With PET-OMAD-S (machine-learned potential), we obtain for Ba2SrCaS4 (P2/m) an enthalpy of formation of -2.13 eV atom⁻¹.

With HSE06 hybrid DFT, we obtain for V5MoN6 (P-62m) an electronic density of states near the Fermi level (within about 0.4 eV) of 0.130 states/eV per atom.

With LDA (VWN), we obtain for SrAu4Sb (F-43m) a calculated bandgap energy of 0.00 eV.

With DSH+SOC, we obtain for Ca2In4SO7 (R3m) a calculated bandgap energy of 3.61 eV.

Calculations on HfNbSi2C4 (P3m1) ((0001) biaxial strain, ε = -0.75%) with PBEsol+DMFT yield a maximum PM-phase persistent d-shell moment of 0.073 μ_B, a largest instantaneous d-shell magnetic moment of 1.613 μ_B and a quasiparticle mass renormalisation of 1.032.

With DFT (PBEsol), we obtain for NaLaRuH6 (F-43m) (+4.5% [001]/[110] shear strain) a calculated bandgap energy of 2.18 eV.

Calculations on F (P21/c) with DFT-LDA (remark: without LO-TO splitting) yield a top zone-centre optical mode of 938 1/cm.

With DFT (PBEsol), we obtain for InGaBP3 (P3m1) (-1% [0001] uniaxial strain) a mean transverse strain ε_trans of 0.259 %.

Calculations on LiHfRhSn (F-43m) with DFT (PBEsol) yield a static k value of 27.2.

With DFT (PBEsol), we obtain for LaAgGa2Al (Imm2) a volume of 20.2 Å³/atom.

With r2SCAN meta-GGA, we obtain for ScZr2Al (I-4m2) an enthalpy of formation of -0.27 eV atom⁻¹.

Calculations on ScAl2F9 (P-3m1) with AM05 (remark: doubtful) yield an electron band mass of 7.70 mₑ.

Calculations on CaIrRuSi2 (I-4m2) with r2SCAN meta-GGA yield a volume of 16.8 Å³/atom.

With r2SCAN meta-GGA, we obtain for ordered Cs0.5K0.5Br (R-3m) a static k value of 5.1.

Calculations on PbCdSn2Se4 (Pmmm) (+1.12% [100]/[010] shear strain) with DFT-LDA yield an energy relative to the unstrained structure of 0.141 meV per atom and a τ of 0.166 GPa.

With DFT (PBEsol), we obtain for KInCl3 (R3) a C33 of 18.76 GPa, a C44 of 8.98 GPa, a Hill-averaged Poisson ratio of 0.356, a polycrystalline P-wave velocity of 3.103 km/s, a S-wave velocity of the polycrystalline material of 1.468 km/s and a Debye temperature from elastic constants of 156.9 K.